r2SCAN meta-GGA predicts that Ti_Mo substitution at the coincidence-site-lattice interface between tetragonal MoSi2(110) and bcc Ta(110) (solute on the most compressed Mo position, 1 solute per 1.06 nm² of interface area, 3:7 surface unit-cell matching, 24.7° relative rotation, Ta strains 1.4% and -3.1%) (remark: not checked against measurements; an idealized interface, with no sites tried inside the Ta) has a segregation energy from a substitutional site in bulk MoSi2 (negative if bound) of -0.09 eV.
r2SCAN meta-GGA gives P_Si at the (211) twin boundary in C11b MoSi2 (solute on the Si site 2.0 Å away from the interface plane, boundary area of 0.85 nm² per solute atom) (remark: not checked against measurements) a segregation energy from a substitutional site in bulk MoSi2 (negative if bound) of 0.03 eV.
RPBE+D4 gives Cl substituting for Si at the coincidence interface of tetragonal MoSi2(110) with bilayer graphene (a single solute atom per 0.71 nm², 4:13 in-plane cell ratio, misoriented by 13.9°, graphene strained 2.1%/1.8%) (remark: not checked against measurements; an idealized interface, with no sites tried inside the graphene; its dispersion energy is unsure; its electronic state is unsure; the solute relaxes over 1 Å off that site) a segregation energy from a substitutional site in bulk MoSi2 (negative if bound) (most stable site) of -3.44 eV.
r2SCAN meta-GGA predicts that Ru on the Si site at the coincidence interface between tetragonal MoSi2(110) and Ti-terminated TiN(111) (solute occupying the most open Si site, one per 0.71 nm², surface cells matched 4:9, rotated by 0.1°, TiN strained 0.9% and 0.6%) (remark: not checked against measurements; an idealized interface, with no sites tried inside the TiN; may not be fully relaxed) has a segregation energy from a substitutional site in bulk MoSi2 (negative if bound) of -2.62 eV.
r2SCAN meta-GGA predicts that Sb substituting for Si at the metastable form of the coincidence interface of tetragonal MoSi2(110) with O-terminated α-quartz SiO2(0001) (one solute atom per 1.59 nm², matched at 9:7 surface cells, rotated by 19°, SiO2 strained by 4.4% and 4%) (remark: not checked against measurements; an idealized interface, with no sites tried inside the SiO2; the partner has distorted; the clean interface may be only metastable; the host has moments that may be an artifact; the solute relaxes over 1 Å off that site) has a segregation energy from a substitutional site in bulk MoSi2 (negative if bound) (most stable site) of -1.87 eV.
r2SCAN meta-GGA gives Mn substituting for Si at the coincidence interface of tetragonal MoSi2(110) with Ta-terminated WC-type TaN(0001) (one impurity atom per 0.71 nm², near-coincidence match of 4:9 surface cells, in-plane rotation 0.1°, misfit accommodated by straining TaN 2.8% and 2.5%) (remark: not checked against measurements; an idealized interface, with no sites tried inside the TaN) a segregation energy from a substitutional site in bulk MoSi2 (negative if bound) (most stable site) of -1.11 eV.
r2SCAN meta-GGA predicts that Al substituting for Si at the coincidence interface of tetragonal MoSi2(110) with Ti(0001) (substituting for Si 1.0 Å from the interface plane, one solute atom per 0.71 nm², matched at 4:9 surface cells, rotated by 0.1°, Ti strained by 2.8% and 2.5%) (remark: not checked against measurements; an idealized interface, with no sites tried inside the Ti; a lower structure may exist) has a segregation energy from a substitutional site in bulk MoSi2 (negative if bound) of 0.29 eV.
RPBE gives tetragonal MoSi2(110) ∥ Ru(0001) coincidence interface with C on an Si site (solute coverage 1 atom per 1.24 nm², 7:19 coincidence cell, 4.2° rotation, Ru strained 1.6% and 1.3%) (remark: not checked against measurements; an idealized interface, with no sites tried inside the Ru; the solute relaxes over 1 Å off that site) a segregation energy from a substitutional site in bulk MoSi2 (negative if bound) (most stable site) of -1.41 eV.